DFT results

NaLiS (P4/nmm, tetragonal) | DD-r2SCANH | theoretical band gap 5.33 eV
TiRuPtCu (Pmmm, orthorhombic) | WC | energy of formation -0.48 eV/atom